First-principles data

According to r2SCAN, the Cu (fcc)/CoSi (B20) interface in the (111)/(001) orientation (listed bottom to top, common cell with 14:4 surface unit cells, peak strain 0.5%, successive crystals' close-packed directions rotated 8°) (remark: this method missed its lab check; an idealized interface) has a Cu/CoSi work of adhesion, Cu lower and CoSi upper of 2.66 J/m^2.

At the RPBE level, the fcc Rh(111) / fcc Ir(111) junction (the lowest in energy of 3 small samples, listed from the bottom up, strained by up to 0.6%, close-packed rows parallel, with about 50% of the atoms exchanged at random between the two interfacial planes) (remark: the same calculation in r2SCAN missed its lab check; the mixing is imposed, and needn't be stable) shows an interfacial work of adhesion between the Rh underlayer and the Ir overlayer, with the demixing contribution included of 4.05 J/m^2.